At the B3LYP-D4/C-PCM with no outer waters level, aqueous [Fe(C2H6O7P2)(H2O)4] (octahedral, quintet, ligand bound by 2 phosphoryl O, protonated at alcohol O and phosphoryl O ×2; ligand, in any protonation state: 1-hydroxyethane-1,1-diphosphonate) shows a shortest bond length from Fe to the ligand's phosphoryl O of 2.065 Å, a longest bond length from Fe to the ligand's phosphoryl O of 2.177 Å, a minimum Fe–O(H2O) bond distance of 2.157 Å and a largest Fe–Ow bond distance of 2.231 Å.